Simulation summary

| Compound | Symmetry | Functional | Result |
|---|---|---|---|
| AlRu6Sc5 | Immm, orthorhombic | r2SCAN meta-GGA | free-carrier plasma frequency 4.64 eV; √⟨v_F²⟩ 4.07 ×10⁵ m/s; electrical resistivity times electron MFP 10.4 ×10⁻¹⁶ Ω m²; minimum plasma frequency 3.64 eV; highest plasma frequency ω_p in any direction 6.05 eV; figure of merit ρλ along the optimal transport axis 6.77 ×10⁻¹⁶ Ω m² |
| As3CuLa2O | Pnma, orthorhombic | r2SCAN meta-GGA | free-carrier plasma frequency 2.35 eV; √⟨v_F²⟩ 6.55 ×10⁵ m/s; electrical resistivity times electron MFP 62.6 ×10⁻¹⁶ Ω m²; minimum plasma frequency 0.11 eV; highest plasma frequency ω_p in any direction 3.44 eV; figure of merit ρλ along the optimal transport axis 32.3 ×10⁻¹⁶ Ω m² |
| BaLaN2Rh2 | P-4m2, tetragonal | r2SCAN meta-GGA | free-carrier plasma frequency 4.54 eV; √⟨v_F²⟩ 6.77 ×10⁵ m/s; electrical resistivity times electron MFP 16.4 ×10⁻¹⁶ Ω m²; minimum plasma frequency 1.29 eV; highest plasma frequency ω_p in any direction 5.49 eV; figure of merit ρλ along the optimal transport axis 11.3 ×10⁻¹⁶ Ω m² |
| BPdTa | Cmcm, orthorhombic | r2SCAN meta-GGA | free-carrier plasma frequency 4.64 eV; √⟨v_F²⟩ 5.50 ×10⁵ m/s; electrical resistivity times electron MFP 13.8 ×10⁻¹⁶ Ω m²; minimum plasma frequency 2.78 eV; highest plasma frequency ω_p in any direction 5.40 eV; figure of merit ρλ along the optimal transport axis 10.5 ×10⁻¹⁶ Ω m² |
| FeIrNiW | I-4m2, tetragonal | r2SCAN meta-GGA | free-carrier plasma frequency 4.42 eV; √⟨v_F²⟩ 4.56 ×10⁵ m/s; electrical resistivity times electron MFP 12.6 ×10⁻¹⁶ Ω m²; minimum plasma frequency 3.98 eV; highest plasma frequency ω_p in any direction 4.62 eV; figure of merit ρλ along the optimal transport axis 11.7 ×10⁻¹⁶ Ω m² |
| SiTiZr | P4/nmm, tetragonal | r2SCAN meta-GGA | free-carrier plasma frequency 2.67 eV; √⟨v_F²⟩ 3.24 ×10⁵ m/s; electrical resistivity times electron MFP 23.9 ×10⁻¹⁶ Ω m²; minimum plasma frequency 2.35 eV; highest plasma frequency ω_p in any direction 2.82 eV; figure of merit ρλ along the optimal transport axis 22.5 ×10⁻¹⁶ Ω m² |
| PSc3Se2 | C2/m, monoclinic | r2SCAN meta-GGA | free-carrier plasma frequency 3.64 eV; √⟨v_F²⟩ 4.61 ×10⁵ m/s; electrical resistivity times electron MFP 18.0 ×10⁻¹⁶ Ω m²; minimum plasma frequency 3.05 eV; highest plasma frequency ω_p in any direction 3.94 eV; figure of merit ρλ along the optimal transport axis 15.5 ×10⁻¹⁶ Ω m² |
| La3PtSi3 | Imm2, orthorhombic | r2SCAN meta-GGA | free-carrier plasma frequency 1.80 eV; √⟨v_F²⟩ 2.33 ×10⁵ m/s; electrical resistivity times electron MFP 39.5 ×10⁻¹⁶ Ω m²; minimum plasma frequency 0.86 eV; highest plasma frequency ω_p in any direction 2.30 eV; figure of merit ρλ along the optimal transport axis 25.4 ×10⁻¹⁶ Ω m² |
| HgIn3Ir | Pm-3m, cubic | r2SCAN meta-GGA | free-carrier plasma frequency 2.80 eV; √⟨v_F²⟩ 5.84 ×10⁵ m/s; electrical resistivity times electron MFP 43.8 ×10⁻¹⁶ Ω m² |
| PdSb2Sr | Cmcm, orthorhombic | r²SCAN+rVV10 | free-carrier plasma frequency 4.45 eV; √⟨v_F²⟩ 7.80 ×10⁵ m/s; electrical resistivity times electron MFP 20.4 ×10⁻¹⁶ Ω m²; minimum plasma frequency 2.55 eV; highest plasma frequency ω_p in any direction 5.73 eV; figure of merit ρλ along the optimal transport axis 13.6 ×10⁻¹⁶ Ω m² |
| Mg2NiZn3 | R-3m, rhombohedral | r2SCAN meta-GGA | free-carrier plasma frequency 5.68 eV; √⟨v_F²⟩ 7.92 ×10⁵ m/s; electrical resistivity times electron MFP 12.6 ×10⁻¹⁶ Ω m²; minimum plasma frequency 5.33 eV; highest plasma frequency ω_p in any direction 5.85 eV; figure of merit ρλ along the optimal transport axis 11.7 ×10⁻¹⁶ Ω m² |
| Al6Pd5Rh | Cmmm, orthorhombic | r2SCAN meta-GGA | free-carrier plasma frequency 6.69 eV; √⟨v_F²⟩ 8.22 ×10⁵ m/s; electrical resistivity times electron MFP 9.39 ×10⁻¹⁶ Ω m²; minimum plasma frequency 6.47 eV; highest plasma frequency ω_p in any direction 6.92 eV; figure of merit ρλ along the optimal transport axis 8.98 ×10⁻¹⁶ Ω m² |
| LaCo4Ge4 | I4/m | r2SCAN meta-GGA | free-carrier plasma frequency 2.22 eV; √⟨v_F²⟩ 2.23 ×10⁵ m/s; electrical resistivity times electron MFP 24.7 ×10⁻¹⁶ Ω m²; minimum plasma frequency 2.05 eV; highest plasma frequency ω_p in any direction 2.54 eV; figure of merit ρλ along the optimal transport axis 18.5 ×10⁻¹⁶ Ω m² |
| Al9Pd3Sr2 | C2/c, monoclinic | r2SCAN meta-GGA | free-carrier plasma frequency 3.08 eV; √⟨v_F²⟩ 6.04 ×10⁵ m/s; electrical resistivity times electron MFP 32.9 ×10⁻¹⁶ Ω m²; minimum plasma frequency 2.04 eV; highest plasma frequency ω_p in any direction 3.50 eV; figure of merit ρλ along the optimal transport axis 25.9 ×10⁻¹⁶ Ω m² |
| Mg2Pd3Zn | Cmmm, orthorhombic | r2SCAN meta-GGA | free-carrier plasma frequency 6.62 eV; √⟨v_F²⟩ 10.6 ×10⁵ m/s; electrical resistivity times electron MFP 12.5 ×10⁻¹⁶ Ω m²; minimum plasma frequency 5.80 eV; highest plasma frequency ω_p in any direction 7.99 eV; figure of merit ρλ along the optimal transport axis 8.99 ×10⁻¹⁶ Ω m² |
| Fe5PdPt6 | Cmmm, orthorhombic | r2SCAN meta-GGA | free-carrier plasma frequency 5.09 eV; √⟨v_F²⟩ 5.19 ×10⁵ m/s; electrical resistivity times electron MFP 13.5 ×10⁻¹⁶ Ω m²; minimum plasma frequency 4.84 eV; highest plasma frequency ω_p in any direction 5.37 eV; figure of merit ρλ along the optimal transport axis 11.3 ×10⁻¹⁶ Ω m² |